First-principles data

DFT (PBEsol) gives Ru2IrSi3(110) (P4/mmm) (4.2 Å slab) a surface energy γ of 1.67 J m-2.